Computed values

BeCd5S3Te3 [Cm], -3.6% biaxial (001) strain at constant perpendicular cell length by SevenNet-l3i5+D3(BJ) (machine-learned potential) -> strain energy 26.48 meV per atom, avg. in-plane stress (+ = tension) -4.591 GPa
Mo2W3 [Fmmm], +1.5% uniaxial deformation along [001] by SevenNet-l3i5 (machine-learned potential) -> strain energy 2.262 meV per atom, applied uniaxial stress (σ > 0 for tension) 3.026 GPa
bismuth nickelate [R3c], +1% uniaxial deformation along [0001] by r2SCAN meta-GGA -> strain energy 0.452 meV per atom, applied uniaxial stress (σ > 0 for tension) 1.590 GPa
Al3B3Sb4As2 [P3m1], -1.6% biaxial strain in the (0001) plane by PET-OMAD-S (machine-learned potential) -> strain energy 4.608 meV per atom, avg. in-plane stress (+ = tension) -2.078 GPa
As5Ga2In3 [C2], -1.2% equibiaxial strain in (100) by r2SCAN meta-GGA -> strain energy 2.578 meV per atom, avg. in-plane stress (+ = tension) -1.300 GPa
AuBr2ClK2Rb2 [P2/m], +3.6% equibiaxial strain in (001) by PET-OMAD-S (machine-learned potential) -> strain energy 5.308 meV per atom, avg. in-plane stress (+ = tension) 0.638 GPa
PdCuSn4 [P4/mmm], +1.5% uniaxial strain along [001] by PET-OMat-S (machine-learned potential) -> strain energy 0.413 meV per atom, applied uniaxial stress (σ > 0 for tension) 0.363 GPa
Ru6Si5Ti [Cmmm], uniaxial strain ∥ [010]: +1%, transverse dimensions constant by MACE-MPA-0 (machine-learned potential) -> strain energy 1.817 meV per atom, applied uniaxial stress (σ > 0 for tension) 4.454 GPa
Cu4GeHg2Se8Sn [Amm2], +0.75% [010]/[100] shear strain by DFT (PBEsol) -> strain energy 0.044 meV per atom, shear stress σs 0.089 GPa
rutile vanadium dioxide, +2.25% [110]/[001] shear strain by MACE-MPA-0 (machine-learned potential) -> strain energy 1.396 meV per atom, shear stress σs 1.915 GPa
As4Ba3Cu2Mg2 [P-3m1], +1% uniaxial deformation along [11-20] by DFT (PBEsol) -> strain energy 0.682 meV per atom, applied uniaxial stress (σ > 0 for tension) 0.880 GPa
scheelite-type YVO4 [I41/a], -1.2% biaxial strain in the (100) plane by r2SCAN meta-GGA -> strain energy 2.654 meV per atom, avg. in-plane stress (+ = tension) -2.743 GPa
Cd5S3Se3Zn [P3m1], -1.5% equibiaxial strain in (10-10) by MACE-MPA-0 (machine-learned potential) -> strain energy 2.556 meV per atom, avg. in-plane stress (+ = tension) -1.002 GPa
TiSn3S7Te [P3m1], -1.2% uniaxial strain along [11-20] by rev-vdW-DF2 -> strain energy 0.378 meV per atom, applied uniaxial stress (σ > 0 for tension) -0.681 GPa
NbW2Mo4 [C2/m], +0.8% uniaxial strain along [001] by r2SCAN meta-GGA (remark: doubtful) -> strain energy 0.866 meV per atom
LaY2B6 [R-3m], +3% biaxial strain in the (0001) plane, other dimensions held by r2SCAN meta-GGA (remark: doubtful) -> strain energy 13.56 meV per atom
AgBaBiSr [F-43m], -2% equibiaxial strain in (111) by AM05 -> strain energy 5.569 meV per atom, avg. in-plane stress (+ = tension) -1.305 GPa
Br6OsTl [R-3m], -0.75% uniaxial deformation along [11-20] by SevenNet-0 (machine-learned potential) -> strain energy 0.023 meV per atom, applied uniaxial stress (σ > 0 for tension) -0.025 GPa
Cu4In4SSe7 [Imm2], -2.4% uniaxial deformation along [010] by DFT (PBEsol) -> strain energy 3.057 meV per atom, applied uniaxial stress (σ > 0 for tension) -1.651 GPa
AgIn5La [P4/mmm], -2.25% equibiaxial strain in (001) by PET-MAD-S 1.6 (machine-learned potential) -> strain energy 4.407 meV per atom, avg. in-plane stress (+ = tension) -1.191 GPa
Au2Pb3 [P6_3/mmc], +1% equibiaxial strain in (0001) by PET-MAD-S 1.6 (machine-learned potential) -> strain energy 1.079 meV per atom, avg. in-plane stress (+ = tension) 0.627 GPa
In6PAs5 [C222], +2% biaxial strain in the (100) plane by DFT (PBEsol) -> strain energy 4.533 meV per atom, avg. in-plane stress (+ = tension) 1.425 GPa
CGe6Si5 [P3m1], uniaxial strain ∥ [0001]: +1.5%, transverse dimensions constant by r2SCAN meta-GGA -> strain energy 2.785 meV per atom, applied uniaxial stress (σ > 0 for tension) 3.010 GPa
Ga8TeSe4S3 [P3m1], -2.4% biaxial strain in the (0001) plane by r2SCAN+D3(BJ) -> strain energy 12.13 meV per atom, avg. in-plane stress (+ = tension) -3.406 GPa